Simulation summary

Crystal	Space group	System	Theory	Remark	Electron effective mass [m_0]
SnGe2SiO8	Imm2	-	DFT-PBEsol	-	0.26
N2 O1 Ti2	#36	-	AM05	-	0.90
Al1 B2 In1 N4	#156	-	DFT-PBE	-	0.36
Hf1 O9 Sn2 Sr3	#123	-	DFT-r2SCAN	-	0.28
C3 Ge1 O8	#5	+1% uniaxial strain along [100]	mBJ	-	1.07
Ge2 In1 S5 Sb1	-	two-dimensional (2D) nanosheet	DFT-PBEsol	-	0.22
O2 Pb1 Sn1	-	two-dimensional (2D) nanosheet, +3.2% biaxial strain in its plane	GLLB-SC	-	0.58
Ga2 N7 Sc5	#166	+1% biaxial strain in the (0001) plane	DFT-PBE	-	0.40
Mg1 O8 W2 Zn1	#3	-	DFT-PBE	-	1.72
MgZn3O4	P3m1	-3.6% biaxial strain in the (0001) plane	PBE+D3(BJ)	-	0.22
Al1 Ga1 In2 O6	#8	-2% uniaxial strain along [010]	DFT-PBE	-	0.22
α-silver antimony sulfide	#15	-0.75% uniaxial strain along [001]	DFT-PBE	-	0.59
Hf1 O6 Pb2 Ti1	#225	-	DFT-PBEsol	doubtful	0.76
Ag2 Ge1 Pb1 Te4	#40	-	TPSS	-	0.38
Al1 O8 Si2 Ta1	#119	on the lattice of ScSi2TaO8	DFT-PBEsol	-	1.30
GeZrO4	Pc	on the lattice of HfZrO4	DFT-PBEsol	-	0.95